First-principles data

We ran GGA-PBEsol on TaHf3C4 (space group P-43m, No. 215) and found that its volumetric mass density is 10.54 g/cc, its mean nearest-neighbor separation is 2.105 Å, its lattice parameter a is 4.939 Å, its average distance between Hf and its 4 nearest neighbours is 2.163 Å and its average distance between Ta and its 4 nearest neighbours is 2.070 Å.
When ordered CdTe0.25Se0.75 (space group P-43m, No. 215) is calculated with GGA-PBE, the volumetric mass density is 5.383 g/cc, the mean nearest-neighbor separation is 2.718 Å, the lattice parameter a is 6.309 Å, the average distance between Se and its 4 nearest neighbours is 2.702 Å and the average distance between Te and its 4 nearest neighbours is 2.825 Å.